DFT results

| Formula | Symmetry | Functional | Fermi-level density of states [per eV per atom] |
|---|---|---|---|
| Bi2MgO5 | No. 63 | DFT (r2SCAN) | 0.28 |
| La6MgCu | No. 139 | DFT (r2SCAN) | 1.01 |
| La3CSb | Pm-3m | r2SCAN+rVV10 | 0.71 |
| HfCoAs | Pnma | DFT (r2SCAN) | 0.10 |
| Y4RuPd | No. 15 | DFT (r2SCAN) | 0.76 |
| FeNi2Al4 | No. 166 | DFT (r2SCAN) | 0.25 |
| RuPdAs | F-43m | DFT (r2SCAN) | 0.43 |
| LaNiAl | No. 62 | DFT (r2SCAN) | 0.30 |
| L12-ordered CuAu3 | - | DFT (r2SCAN) | 0.27 |
| La2MnPd3As4 | No. 115 | DFT (r2SCAN) | 0.37 |
| Ag2Au6Sn | No. 12 | DFT (r2SCAN) | 0.28 |
| Zr2TcPd | No. 225 | DFT (r2SCAN) | 0.74 |